Computed values

formula & system & theory & Q$_{Bader}$ of As (ground state) [e] & QTAIM charge of As in the presence of the core hole, including the hole's charge [e] \\
\hline
GaAs(100)-(2×2), ending in As dimers with one H each & surface As atom (bonded to 2 Ga and As; level with the surface's top heavy atom; one of 4 alike) & r2SCAN on r2SCAN+rVV10 geometries & -0.35 & -0.48 \\